Simulation summary

* La4PdAu3 in Pmm2: r2SCAN meta-GGA real part ε$_{1}$ of the complex permittivity for 633 nm light -6.7, optical dielectric constant (imaginary part, 633 nm) 12
* TiNb2Mo in P4/mmm: r2SCAN meta-GGA real part ε$_{1}$ of the complex permittivity for 633 nm light -1.8, optical dielectric constant (imaginary part, 633 nm) 24
* Sc2Pd3Si in P63/mmc: r2SCAN meta-GGA real part ε$_{1}$ of the complex permittivity for 633 nm light -2.0, optical dielectric constant (imaginary part, 633 nm) 22
* ZrPtP in P-6m2: r2SCAN meta-GGA real part ε$_{1}$ of the complex permittivity for 633 nm light 13, optical dielectric constant (imaginary part, 633 nm) 18
* monoclinic La$_{3}$Zn$_{4}$Si$_{2}$ in C2/m: r2SCAN meta-GGA real part ε$_{1}$ of the complex permittivity for 633 nm light 1.9, optical dielectric constant (imaginary part, 633 nm) 18
* monoclinic Pt$_{6}$AgB$_{3}$ in Cm: r2SCAN meta-GGA real part ε$_{1}$ of the complex permittivity for 633 nm light -3.5, optical dielectric constant (imaginary part, 633 nm) 21
* monoclinic Au$_{8}$ZnSn$_{2}$ in C2/m: r2SCAN meta-GGA real part ε$_{1}$ of the complex permittivity for 633 nm light -20, optical dielectric constant (imaginary part, 633 nm) 15
* tetragonal Sr$_{2}$Pd$_{3}$PtAs$_{4}$ in P$\bar{4}$m2: r2SCAN meta-GGA real part ε$_{1}$ of the complex permittivity for 633 nm light -6.1, optical dielectric constant (imaginary part, 633 nm) 8.8
* Y2PtSi3 in Imm2: r2SCAN meta-GGA real part ε$_{1}$ of the complex permittivity for 633 nm light 2.2, optical dielectric constant (imaginary part, 633 nm) 13
* orthorhombic Nb$_{3}$Co$_{5}$ in Cmmm: r2SCAN meta-GGA real part ε$_{1}$ of the complex permittivity for 633 nm light 9.0, optical dielectric constant (imaginary part, 633 nm) 29
* hexagonal YPdPtAl in P$\bar{6}$m2: r2SCAN meta-GGA real part ε$_{1}$ of the complex permittivity for 633 nm light -7.0, optical dielectric constant (imaginary part, 633 nm) 8.6
* Ti4Ru5Sn in P4/mmm: r2SCAN meta-GGA real part ε$_{1}$ of the complex permittivity for 633 nm light 22, optical dielectric constant (imaginary part, 633 nm) 34
* hexagonal ScNi$_{7}$ in P$\bar{6}$m2: r2SCAN meta-GGA real part ε$_{1}$ of the complex permittivity for 633 nm light -9.8, optical dielectric constant (imaginary part, 633 nm) 17
* Sc3RhAg2 in Cmmm: r2SCAN meta-GGA real part ε$_{1}$ of the complex permittivity for 633 nm light -3.3, optical dielectric constant (imaginary part, 633 nm) 7.1
* hexagonal Hf$_{4}$C$_{2}$SbP in P$\bar{6}$m2: r2SCAN meta-GGA real part ε$_{1}$ of the complex permittivity for 633 nm light -0.46, optical dielectric constant (imaginary part, 633 nm) 18
* MgZr6Bi in Amm2: r2SCAN meta-GGA real part ε$_{1}$ of the complex permittivity for 633 nm light -2.6, optical dielectric constant (imaginary part, 633 nm) 24